Formula	Case	Functional	Ground-state partial charge on zirconium from Bader analysis [e]	Change in Zr Bader charge relative to the perfect crystal [e]
monoclinic ZrO2	C incorporated on the O sublattice paired with H in an interstitial position, charge +3, on the O site with 3 Zr at 2.05 to 2.16 Å, atom: Zr with 6 O at 2.09 to 2.17 Å and 1 C at 2.24 Å, 2.2 Å from the defect	r2SCAN	2.53	-0.13